formula; symmetry; theory; result
TiNi5; Cmmm; MEAM (force field); "Voigt–Reuss–Hill shear modulus 92.08 GPa; Young's modulus (Voigt–Reuss–Hill average) 232.7 GPa; isotropic Poisson ratio (VRH) 0.264; polycrystalline longitudinal sound velocity 5.947 km/s; v_t (polycrystal) 3.369 km/s; elastic Debye temperature θ_D 492.1 K"
NbCu7; Fm-3m; PET-OMat-S (machine-learned potential); "Voigt–Reuss–Hill shear modulus 37.39 GPa; Young's modulus (Voigt–Reuss–Hill average) 102.8 GPa; C11 163.6 GPa; C12 123.7 GPa; C44 56.85 GPa; isotropic Poisson ratio (VRH) 0.375"